Simulation summary

reaction SiCH3* → CH3* + Si* on Si-terminated tetragonal MoSi2(112) by harmonic transition-state theory on r2SCAN+rVV10//rev-vdW-DF2 (remark: the same calculation in rev-vdW-DF2 missed its lab check on barriers) => log10 of the backward rate constant in s⁻¹ (300 °C, per site at unit coverages) -0.1
monoclinic (P21/c) Hf$_{0.5}$Zr$_{0.5}$O$_{2}$ with Al on 12.5% and Ce on 6.25% of cation sites and compensating vacancies on 3.12% of O sites, fully relaxed, single Hf$_{13}$Zr$_{13}$Al$_{4}$Ce$_{2}$O$_{62}$ SQS by r2SCAN+rVV10 => density 7.393 g/cm³, effective polar phonon frequency 333 cm-1
underdense amorphous InGaZnO$_{4}$ of density 4.75 g/cm³, O atom (neighbours Ga at 1.83 Å (which has 3 O), In at 2.12 Å (5 O), In at 2.14 Å (6 O); 2.92 Å from the defect) at an O vacancy holding one H (charge 0; as H on metal; the missing O was bonded to 2 Ga and 1 Zn; nearest metals Zn at 1.7 Å, Ga at 1.7 Å, Ga at 2.7 Å, Ga at 3.6 Å and In at 3.8 Å) by r²SCAN (remark: not checked against measurements; a learned potential made the glass; it may ionize in a larger cell; this form is never the stable one in HSE06) => isotropic ¹⁷O hyperfine coupling -63.4 MHz, principal ¹⁷O hyperfine value (smallest in size) -55.3 MHz, principal ¹⁷O hyperfine value (middle in size) -55.7 MHz, principal ¹⁷O hyperfine value (largest in size) -79.3 MHz
RuO$_{2}$/AlN/RuO$_{2}$ stack in short circuit ((0001)-oriented wurtzite film, O-terminated (100) electrodes), film thickness 8 cation planes, misfit strain taken up by rutile RuO$_{2}$, no domain walls by TASK on r2SCAN+rVV10 geometries (remark: not checked against measurements; an electrode reconstructed; an interface reacted) => out-of-plane electric field in the film (negative if it opposes the polarization) -9.5 MV/cm
an extra In atom in porous organosilicate glass (SiCOH) with two methyl groups to three Si, charge +1, Fermi level at mid-gap, mean over cells' lowest sites by r2SCAN+rVV10 on r2SCAN geometries (remark: not checked against measurements; the glass is a bond-switching model) => solution energy (against bulk In) 0.90 eV, solution energy (against a free In atom) -1.75 eV
the gas-phase ligand exchange SiCl4 + Al(C2H5)3 → SiCl3CH2CH3 + Al(C2H5)2Cl by transition-state theory with Eckart tunneling on PBE0-D3(BJ)//ωB97X-D3(BJ) (remark: not checked against measurements) => log10 of the rate constant in cm³ molecule⁻¹ s⁻¹ (100 °C, high-pressure limit) -25.3, log10 of the rate constant in cm³ molecule⁻¹ s⁻¹ (200 °C, high-pressure limit) -23.3, log10 of the rate constant in cm³ molecule⁻¹ s⁻¹ (300 °C, high-pressure limit) -21.9, log10 of the rate constant in cm³ molecule⁻¹ s⁻¹ (400 °C, high-pressure limit) -21.0
CuAu-ordered GaAlAs$_{2}$ in P$\bar{4}$m2, No. 115, W$_\text{i}$ center, ordered alloy, under the most favorable growth conditions for the defect, Δμ_W = 0 eV relative to the elemental phase by r2SCAN with HSE06 band edges (remark: a lower state may be missing; not checked against measurements) => formation energy with Fermi level at valence band top (charge +2) 3.27 eV, formation energy with Fermi level at valence band top (charge +1) 3.70 eV, formation energy with Fermi level at valence band top (charge 0) 4.62 eV, formation energy with Fermi level in mid gap 4.62 eV
the aqueous cleavage of the Si-O bond of Si(C3H7)(OH)2-OSiH3 (a cluster model of a low-k film or a silane's monolayer) by F⁻, 3 further explicit waters, etchant at 1 mol/L, associative path by ωB97M-V/C-PCM//B3LYP-D4 (remark: this method missed its lab check) => Gibbs energy barrier at 25 °C (largest rise from the reactants or any minimum reached first) 62.8 kJ/mol, log10 of the Eyring rate per bond in s⁻¹ (25 °C, 1 mol/L of etchant) 1.8
diamond cubic Si in Fd-3m, Mg on Si's site, net spin 1 μB at charge -1 and 0 μB at charge -2 by HISS (remark: this method missed its lab check) => transition level above valence band (-1/-2) 0.99 eV, transition level below conduction band (-1/-2) 0.43 eV
conversion of adsorbed AlH(CH3)2I and adsorbed TiI3 into adsorbed Ti(CH3)I3 and adsorbed AlH(CH3)I on Al-terminated Al3Ti(110) by r2SCAN+rVV10//rev-vdW-DF2 (remark: this method puts whole depositions too far uphill; a bond is so stretched that an adsorbate may be little more than its pieces; may include the slab's own magnetism) => reaction energy (each species adsorbed separately) -0.19 eV
alpha-quartz silicon(IV) oxide, O$_\text{i}$ center, charge -1, spin 1/2, about C1 symmetry, nucleus: O with 2 Si at 1.69 to 1.80 Å, part of the defect, 1.98 Å from the atom with the most spin by r2SCAN on HSE06 geometries (remark: in a test radical the isotropic part was over 25% off the all-electron value) => isotropic ¹⁷O hyperfine coupling a -46.3 MHz, axial ¹⁷O hyperfine coupling b (A∥ = a + 2b) -80.5 MHz
gaseous Te(NMe2), name: (dimethylamido)tellurium by CCSD(T)//ωB97X-D3(BJ) (remark: not checked against measurements) => vertical ionization energy 7.39 eV, adiabatic ionization energy 7.34 eV, vertical electron affinity 1.18 eV, adiabatic electron affinity 1.68 eV, anion vertical detachment energy 1.80 eV
bare Ru(0001) surface, reaction [C6H15O3Si]* + Ru(tmm)(CO)3 → [C6H15O3Si]Ru(tmm)(CO)2* + CO (Ru(tmm)(CO)3 = tricarbonyl(trimethylenemethane)ruthenium) at a full inhibitor layer of trimethoxy(propyl)silane (bound by Si(nPr)(OMe)3 → SiC6H15O3* + ½ H2; 1.9 per nm²), simulation cell cross-section 1.57 nm² by rev-vdW-DF2//r2SCAN+rVV10 (remark: not checked against measurements; an unconfirmed saddle) => transition-state energy (relative to the separated reactants) 1.48 eV, activation barrier (from the adsorbed state) 1.90 eV
aqueous [Fe(NH2OH)3(H2O)3]³⁺, octahedral, sextet, ligand bound by 3 O on N, protonated at amine N ×3; ligand, in any protonation state: hydroxylamine by B3LYP-D4/C-PCM with no outer waters => bond length from Fe to the ligand's O on N 1.973 Å, bond length from Fe to water 2.113 Å
the third intermediate in the aqueous cleavage of the Mo-O bond of MoO2(OH)-OMoO2OH (a cluster model of MoO3) by acetic acid, 3 further explicit waters, etchant at 1 mol/L, a path on which the metal first binds the new group; at this point: with the bond whole and a new group other than water on the metal by ωB97M-V/SMD//B3LYP-D4 => Mo-O Wiberg bond order (bond to the leaving group) 0.15, intrinsic atomic orbital charge on the central Mo 1.87 e, intrinsic atomic orbital charge on the leaving O -0.80 e
second transition state in the aqueous cleavage of the Ge-Ge bond of GeH2(GeH3)-GeH3 (a cluster model of germanium) by OH⁻, 3 further explicit waters, etchant at 1 mol/L, direct path with no adduct; at this point: H transfer by B3LYP-D4/C-PCM => Ge-Ge distance (bond to the leaving group) 4.170 Å, magnitude of the imaginary frequency 1294 cm-1
gas-phase dissociation TiCpF2⁺ → TiCpF⁺ + F by ωB97M-V//ωB97X-D3(BJ) (remark: not checked against measurements) => dissociation energy at 0 K 4.69 eV
H-terminated Ge(111) (one H per top-layer Ge atom), surface Ge atom (bonded to H and 3 Ge; level with the surface's top heavy atom; one of 9 alike) by PBEsol ΔSCF on r2SCAN+rVV10 geometries (remark: a 3p hole stands in for the 3d one) => core-level Ge 3d5/2 binding energy (from the vacuum level, calibrated to one measured line) 33.96 eV, core-level Ge 3d5/2 binding-energy shift (relative to the substrate's own line) 0.14 eV
gaseous IrMeCl, name: chloro(methyl)iridium by PBE0-D3(BJ)//ωB97X-D3(BJ) (remark: not checked against measurements; a ground state's spin is unsure) => adiabatic ionization energy 8.53 eV, vertical electron affinity 1.63 eV, anion vertical detachment energy (the anion is rearranged) 2.62 eV
α-PbO2-type TiO2 with 2 Hf for Ti in 8 formula units, one quasi-random cell, stress-free by LDA (remark: the same calculation in r2SCAN+rVV10 missed its lab check; these methods wrongly put other TiO2 phases below rutile; the α-PbO2-type cell's phonons weren't tested) => energy relative to the rutile phase -56.3 meV per formula unit
reaction Ir(MeCp)(cod)(g) + 75/2 N2O(g) → Ir(s) + 14 CO2(g) + 75/2 N2(g) + 19/2 H2O(g), cod: 1,5-cyclooctadiene by ωB97M-V with measured sublimation enthalpies (remark: this method missed its lab check) => reaction enthalpy at 298 K -115.75 eV
otherwise adsorbate-free Si(001)-(2×1) slab containing rebonded SB steps, reaction Cl* + H* → HCl(g) (recombinative desorption) at two neighbouring rebonded atoms at a step's foot (Ge-Cl and Ge-H), periodic surface cell, 4.73 nm² by RPBE//r2SCAN+rVV10 (remark: r2SCAN+rVV10 missed its lab check on barriers; a structure isn't fully relaxed; no saddle was found; the steps were kept buckled, though a level form with spins is lower in some methods) => activation barrier 1.47 eV
gas-phase ion-pair formation e⁻ + CrO2Me2 → CrO2Me⁻ + CH3⁺ + e⁻ by r2SCAN-D4//ωB97X-D3(BJ) (remark: not checked against measurements) => thermochemical threshold energy at 0 K 10.11 eV
reactant complex of the gas-phase reaction Hf(CH3O)(MeCp)2(CH3) + Si(OH)(NH2)3 → Hf(OSi(NH2)3)(CH3O)(MeCp)(CH3) + MeCpH, singlet; second reactant: a molecular model of a silanol on nitride; surface modeled: silicon nitride; MeCpH: 1-methylcyclopentadiene by PW6B95-D3(BJ)//ωB97X-D3(BJ) (remark: not checked against measurements) => enthalpy at 298 K relative to the separated reactants -34.6 kJ/mol
N on O's site in amorphous In-Zn oxide (In:Zn = 2:1), at an O site originally bonded to In at 2.13 Å, In at 2.17 Å, In at 2.18 Å, In at 2.24 Å, Fermi level at the conduction band minimum, against ½N2 and ½O2 by HSE06 (relaxed in HSE06) (remark: a learned potential made the glass; not checked against measurements, and a related check on crystals missed; one site in one model; the glass itself moved as HSE06 relaxed it) => formation energy (charge +1) 4.81 eV, formation energy (charge 0) 4.89 eV, formation energy (charge -1) 4.44 eV
aqueous-phase Si–N bond cleavage by H2O, aided by ethylenediamine, in the SiN_x model cluster Si(NHSiH$_{3}$)$_{2}$(OH)-NHSiH$_{3}$, 3 additional explicit water molecules, 1 M etchant, associative mechanism by ωB97M-V/SMD//B3LYP-D4 (remark: this method missed its lab check) => Gibbs energy of the reactant complex relative to the separated reactants (25 °C) 14.1 kJ/mol, Gibbs energy of the first transition state relative to the separated reactants (Si-O forms, 25 °C) 59.9 kJ/mol, Gibbs energy of the first intermediate relative to the separated reactants (adduct, 25 °C) 55.3 kJ/mol, Gibbs energy of the second intermediate relative to the separated reactants (adduct, 25 °C) 44.2 kJ/mol, Gibbs energy of the third transition state relative to the separated reactants (H transfer, 25 °C) 63.4 kJ/mol, Gibbs energy of the third intermediate relative to the separated reactants (adduct, 25 °C) 28.7 kJ/mol
hydroxyl-terminated monoclinic HfO$_{2}$($\bar{1}$11) with 2.3 terminal and 2.3 bridged OH per nm², band of the bend of OH bonded to two Hf (mixed with the skeletal bend at OH bonded to two Hf; symmetric Hf-O stretch of OH bonded to two Hf; the 5th highest in wavenumber of 5 such; 2 modes per cell) at the reacting site after the step O-H* + HfCl4 → O-HfCl3* + HCl, supercell cross-section 1.3 nm² by r2SCAN+rVV10 (remark: the product may have lower forms; less sure, as it couples to atoms that were held) => share of the named motion in the band 41 %
scandium-doped HfO$_{2}$ in the polar Pca2_1 phase, Sc on 6.25% of cation sites with compensating V_O on 1.56% of O sites, one Hf$_{30}$Sc$_{2}$O$_{63}$ quasi-random supercell as a single-domain (111) film, equibiaxial strain of +3%, Voigt axes set with 1 on the long axis and 3 on the polarization vector counted from the fluorite structure by PBEsol (remark: not checked against measurements) => elastic constant C11 216 GPa, elastic constant C22 347 GPa, elastic constant C33 356 GPa, elastic constant C23 96 GPa, elastic constant C13 46 GPa, elastic constant C12 67 GPa
an antiparallel bilayer of H-MoTe2 in AbA CbC stacking, sites lettered from the bottom, anions in capitals by RPA@PBEsol on r2SCAN+rVV10 geometries (remark: not checked against measurements; sensitive to the layer spacing, which this method didn't relax) => energy relative to AbA BaB stacking 37.28 meV per unit cell
beta-trisilicon tetranitride in P6$_{3}$/m, No. 176, Mg$_\text{Si}$-O$_\text{i}$ complex, ground-state configuration in each charge state by r²SCAN (remark: not checked against measurements) => relaxation volume (charge -1, Fermi level at the valence band top) 12.0 Å³, relaxation volume (charge -1, Fermi level at the conduction band bottom) 9.7 Å³
a-MoO$_{3}$ surface (4.1 OH nm⁻²) representing the native oxide of molybdenum, reaction [C4H9O3P]H* + HfCl4 → [C4H9O3P]HfCl3* + HCl at a full inhibitor layer of butylphosphonic acid (bound by BuPO3H2 + OH* → PC4H10O3* + H2O; 3.4 per nm²), simulation cell cross-section 1.46 nm² by rev-vdW-DF2//r2SCAN+rVV10 (remark: not checked against measurements; from a constrained structure, not a true saddle; one patch of a glass that a learned potential made) => transition-state energy (relative to the separated reactants) -0.80 eV
pristine α-Al$_{2}$O$_{3}$(0001), ordered monolayer of the carboxylic acid C13H23F3O2 (R-COOH → RCOO* + H*, R = 12,12,12-trifluorododecyl, H* on a surface anion), molecular coverage 2.56 nm⁻², 1 per periodic cell by rev-vdW-DF2 (remark: this kind of calculation missed its lab check; such changes were mostly too negative) => change in work function on coating (the step in the vacuum level, with no band bending) -1.01 eV